Calculated properties

* HfSn3O8 (Pmmm, orthorhombic), substitutional Pd impurity at the Sn site (site 2 of 3), 1 of 6 replaced: DFT-r2SCAN (remark: doubtful) substitution energy 4.57 eV
* Ti5Ge3 (P63/mcm, hexagonal), substitutional Ta impurity at the Ti site (8-fold site), 1 of 20 replaced: DFT-PBEsol substitution energy 0.61 eV